{"formula": "Nb3S4", "sg": "P63/m", "case": "neutral C interstitial, 28-atom cell, Nb-rich", "xc": "PET-MAD-S 1.6 (machine-learned potential)", "defect formation energy [eV]": 2.34}
{"formula": "Mg3CdZn2O6", "sg": "P3m1, trigonal", "case": "neutral cadmium-on-zinc antisite (Cd_Zn) (site 1 of 2), 36-atom supercell, referenced to the pure elements", "xc": "DFT (r2SCAN)", "defect formation energy [eV]": 1.12}
{"formula": "In2Bi", "sg": "P-6m2, hexagonal", "case": "neutral bismuth-on-indium antisite (Bi_In) (14-fold site), 27-atom supercell, Bi-rich conditions", "xc": "DFT (r2SCAN)", "remark": "doubtful: it includes the strain energy of another functional's geometry", "defect formation energy [eV]": 0.45}
{"formula": "Sn3S5Se", "sg": "P3m1, trigonal", "case": "neutral selenium-on-sulfur antisite (Se_S) (site 1 of 5), 36-atom supercell, referenced to the pure elements", "xc": "DFT (LDA)", "remark": "doubtful: it includes the strain energy of another functional's geometry", "defect formation energy [eV]": 0.32}
{"formula": "TaWCN", "sg": "Pmm2, orthorhombic", "case": "neutral nitrogen-on-carbon antisite (N_C), 32-atom supercell, referenced to the pure elements", "xc": "DFT-PBEsol", "defect formation energy [eV]": -1.07}
{"formula": "ordered Zr0.4Ti0.6", "sg": "Cm, monoclinic", "case": "neutral zirconium monovacancy (V_Zr) (next to 6 Ti and 6 Zr), 30-atom supercell, Ti-rich conditions", "xc": "DFT-PBEsol", "defect formation energy [eV]": 2.17}
{"formula": "B2 cobalt monoaluminide", "sg": "Pm-3m, cubic", "case": "neutral aluminum monovacancy (V_Al), 32-atom supercell, Al-rich conditions", "xc": "DFT-PBEsol", "defect formation energy [eV]": 3.41}
{"formula": "rutile HfO2", "sg": "P42/mnm", "case": "neutral H interstitial, 24-atom cell, O-rich", "xc": "MACE-MPA-0 (machine-learned potential)", "defect formation energy [eV]": 0.15}
{"formula": "LiAlCo4Se8", "sg": "F-43m", "case": "neutral Li-on-Co antisite, 28-atom cell, from the pure elements", "xc": "DFT-PBEsol", "defect formation energy [eV]": -0.05}
{"formula": "TaTi3Si4", "sg": "Pmmm, orthorhombic", "case": "neutral titanium monovacancy (V_Ti) (site 3 of 3), 32-atom supercell, referenced to the pure elements", "xc": "DFT-PBEsol", "defect formation energy [eV]": 2.07}
{"formula": "GaAl2PAs2", "sg": "P3m1, trigonal", "case": "neutral gallium monovacancy (V_Ga), 24-atom supercell, referenced to the pure elements", "xc": "DFT (LDA)", "remark": "doubtful: it includes the strain energy of another functional's geometry", "defect formation energy [eV]": 3.67}
{"formula": "ordered Y5Ge1.5Si1.5", "sg": "P-62m, hexagonal", "case": "neutral yttrium self-interstitial (Y_i), 32-atom supercell, referenced to the pure elements", "xc": "DFT-PBEsol", "remark": "doubtful: it includes the strain energy of another functional's geometry", "defect formation energy [eV]": 2.61}
{"formula": "ordered Ge0.4Si0.6", "sg": "C2/m, monoclinic", "case": "neutral germanium monovacancy (V_Ge) (next to 4 Ge), 30-atom supercell, Si-rich conditions", "xc": "DFT (LDA)", "remark": "doubtful: it includes the strain energy of another functional's geometry", "defect formation energy [eV]": 2.49}
{"formula": "Pt4S3Se3Te2", "sg": "Pm, monoclinic", "case": "neutral selenium monovacancy (V_Se) (site 2 of 3), 24-atom supercell, referenced to the pure elements", "xc": "vdW-DF-cx", "remark": "doubtful: it includes the strain energy of another functional's geometry", "defect formation energy [eV]": 1.89}
{"formula": "Cd2Zn2S3Te", "sg": "Pmm2, orthorhombic", "case": "neutral cadmium monovacancy (V_Cd) (next to 2 S and 2 Te), 32-atom supercell, referenced to the pure elements", "xc": "SevenNet-l3i5 (machine-learned potential)", "defect formation energy [eV]": 1.59}
{"formula": "ZnSnAs2", "sg": "R3m", "case": "neutral Zn-on-As antisite (next to 1 Sn and 3 Zn), 28-atom cell, from the pure elements", "xc": "DFT (r2SCAN)", "defect formation energy [eV]": 2.22}
{"formula": "elemental selenium", "sg": "P3121, trigonal", "case": "neutral interstitial oxygen (O_i), 27-atom supercell, referenced to the pure elements", "xc": "r2SCAN+D3(BJ)", "remark": "doubtful: it includes the strain energy of another functional's geometry", "defect formation energy [eV]": 0.20}
{"formula": "ordered In0.4Ga0.6Sb", "sg": "P1, triclinic", "case": "neutral antimony monovacancy (V_Sb) (site 2 of 5), 30-atom supercell, referenced to the pure elements", "xc": "DFT-PBEsol", "remark": "doubtful: it includes the strain energy of another functional's geometry", "defect formation energy [eV]": 1.87}
{"formula": "ordered Ge0.5Si2.5N4", "sg": "Pm, monoclinic", "case": "neutral silicon monovacancy (V_Si) (site 3 of 5), 28-atom supercell, referenced to the pure elements", "xc": "DFT-PBE", "defect formation energy [eV]": 11.12}
{"formula": "Bi2O2Se", "sg": "I4/mmm", "case": "neutral Bi interstitial, 25-atom cell, from the pure elements", "xc": "DFT (LDA)", "remark": "doubtful: it includes the strain energy of another functional's geometry", "defect formation energy [eV]": 5.45}
{"formula": "zinc-blende ZnS", "case": "neutral sulfur monovacancy (V_S), 32-atom supercell, Zn-rich conditions", "xc": "DFT (r2SCAN)", "defect formation energy [eV]": 2.21}
{"formula": "Mg2GeSiO6", "sg": "R3, rhombohedral", "case": "neutral oxygen monovacancy (V_O) (site 2 of 2), 40-atom supercell, referenced to the pure elements", "xc": "MS2", "remark": "doubtful: it includes the strain energy of another functional's geometry", "defect formation energy [eV]": 5.21}
{"formula": "ordered Ge1.5Sn1.5N4", "sg": "C2, monoclinic", "case": "neutral nitrogen monovacancy (V_N) (site 2 of 4), 28-atom supercell, referenced to the pure elements", "xc": "PET-OMat-S+D3(BJ) (machine-learned potential)", "defect formation energy [eV]": 1.15}
{"formula": "rhombohedral germanium monoselenide", "case": "neutral selenium monovacancy (V_Se), 32-atom supercell, Ge-rich conditions", "xc": "DFT-PBE", "remark": "doubtful: it includes the strain energy of another functional's geometry", "defect formation energy [eV]": 1.55}